LiBaAgSnS₄ (I4̄, no. 82), face: (0 0 1) | DFT-r2SCAN | relative area of the {001} form in the equilibrium morphology: 16 %